| Formula | Case | Method | Remark | Closest-contact distance r_min from adsorbate H to inhibitor H [Å] | z-position of the precursor Hf relative to the top heavy atom of the undisturbed layer [Å] | net molecular charge in the adsorbed state (Bader partitioning) [e] |
|---|---|---|---|---|---|---|
| bare Cu(111) slab | tetrakis(dimethylamido)hafnium adsorbed on a full inhibitor layer of 1-hexyne (bound by BuCCH → C6H9* + ½ H2; 6.1 per nm²), less one molecule per cell,, 1.48 nm² surface unit cell | r²SCAN+rVV10 | the reference layer relaxed to a lower form | 2.15 | 2.1 | 0.01 |